{"formula": "initially bare Si0.5Ge0.5(100), with buckled dimers (p(2×2)), after adsorbing 4.9 Cl per nm²", "case": "1.23 nm² cell", "xc": "HSE06//r2SCAN+rVV10", "remark": "one random arrangement of the alloy; r2SCAN+rVV10 missed its lab check on level shifts", "HOMO level of the slab's upper half relative to vacuum [eV]": -6.28, "LUMO level of the upper half of the slab relative to vacuum [eV]": -5.29}
{"formula": "initially clean TiO2-terminated tetragonal SrTiO3(001) slab with 2.5 HF per square nanometre adsorbed", "case": "cell area 1.21 nm²", "xc": "r2SCAN+rVV10", "remark": "a rebuilt layer, which a real surface needn't reach", "HOMO level of the slab's upper half relative to vacuum [eV]": -6.82, "LUMO level of the upper half of the slab relative to vacuum [eV]": -4.46}
{"formula": "Ge(100)-(2×1) passivated with one H per dimer atom (two per dimer) at an adsorbed HCl coverage of 2.3 per nm²", "case": "cell area 1.28 nm²", "xc": "HSE06//r2SCAN+rVV10", "remark": "a rebuilt layer, which a real surface needn't reach; r2SCAN+rVV10 missed its lab check on level shifts", "HOMO level of the slab's upper half relative to vacuum [eV]": -5.73, "LUMO level of the upper half of the slab relative to vacuum [eV]": -3.80}
{"formula": "initially bare MgO(100) in which 11.4 O per nm² have been substituted by S", "case": "cell area 1.41 nm²", "xc": "r2SCAN+rVV10", "remark": "a rebuilt layer, which a real surface needn't reach; the slab may be too thin", "HOMO level of the slab's upper half relative to vacuum [eV]": -7.03, "LUMO level of the upper half of the slab relative to vacuum [eV]": -3.12}
{"formula": "initially clean rutile GeO2(110) with 1.9 O atoms per nm² each replaced by 2 F atoms", "case": "cell area 1.07 nm²", "xc": "r2SCAN+rVV10", "remark": "sensitive to the slab's thickness", "HOMO level of the slab's upper half relative to vacuum [eV]": -8.76, "LUMO level of the upper half of the slab relative to vacuum [eV]": -5.85}